First-principles data

Si: silicon with 1 C, 2 O and 2 H added, structure 07babc was studied in PBEsol, where its energy from the start equals -0.61 eV.